{"formula": "Ba11In6O3", "sg": "I4/mcm", "case": "(001) slab, half a layer of Ba termination above Ba3In6", "xc": "r2SCAN meta-GGA", "WF [eV]": 2.26}
{"formula": "ordered W0.25Mo0.75SeS", "sg": "P3m1", "case": "(0001) slab, S termination above Mo, S and S, from the bulk band edges", "xc": "HSE06 hybrid DFT", "electron affinity [eV]": 4.58}
{"formula": "CaFe2O4-type SrIn2O4", "case": "antisite indium on the strontium sublattice (In_{Sr}), growth conditions most conducive to defect formation", "xc": "r²SCAN with HSE06 band edges", "remark": "further charges may be stable", "formation energy with the Fermi level at midgap [eV]": 0.09}
{"formula": "SrGaAl", "sg": "P-6m2", "case": "(10-10) slab, half a layer of Sr termination above Al", "xc": "r2SCAN meta-GGA", "WF [eV]": 2.68}